{"compound": "C16H14O2S", "space_group": "P-1, #2", "method": "r2SCAN+rVV10", "splitting of the top two valence bands [eV]": 0.22}